compound & case & functional & result \\
\hline
transition state in the aqueous cleavage of the Ge-Si bond of GeH3-SiH3 (a cluster model of SiGe) by water (helped by H3PO4) & 3 further explicit waters, etchant at 1 mol/L, direct path with no adduct; at this point: Ge-O forms, Ge-Si breaks and 2 H transfers & ωB97M-V/SMD//B3LYP-D4 & Wiberg bond index (WBI) for the Ge-Si bond to the departing group 0.28; IAO-derived charge of the germanium center 0.69 e; charge of the departing Si atom in the intrinsic atomic orbital basis 0.10 e; WBI(Ge–O, forming) 0.42 \\
the first intermediate in the aqueous cleavage of the Ge-Si bond of GeH(OH)2-SiH3 (a cluster model of SiGe) by F⁻ with NH4⁺ & 3 further explicit waters, etchant at 1 mol/L, its parts already together, associative path; at this point: adduct & ωB97M-V/SMD//B3LYP-D4 & Wiberg bond index (WBI) for the Ge-Si bond to the departing group 0.94; IAO-derived charge of the germanium center 1.03 e; charge of the departing Si atom in the intrinsic atomic orbital basis 0.40 e; Wiberg bond index of the newly formed Ge–F bond 0.28 \\
the first intermediate in the aqueous cleavage of the Ge-Si bond of GeH(OH)2-SiH3 (a cluster model of SiGe) by NH2O⁻ & 3 further explicit waters, etchant at 1 mol/L, associative path; at this point: adduct & ωB97M-V/SMD//B3LYP-D4 & Wiberg bond index (WBI) for the Ge-Si bond to the departing group 0.92; IAO-derived charge of the germanium center 1.01 e; charge of the departing Si atom in the intrinsic atomic orbital basis 0.36 e \\
transition state in the aqueous cleavage of the Ge-Si bond of GeH3-SiH3 (a cluster model of SiGe) by HF2⁻ with NH4⁺ & 3 further explicit waters, etchant at 1 mol/L, its parts already together, direct path with no adduct; at this point: Ge-F forms, Ge-Si breaks and H transfer & ωB97M-V/SMD//B3LYP-D4 & Wiberg bond index (WBI) for the Ge-Si bond to the departing group 0.21; IAO-derived charge of the germanium center 0.76 e; charge of the departing Si atom in the intrinsic atomic orbital basis -0.01 e; WBI(Ge–F, forming) 0.47 \\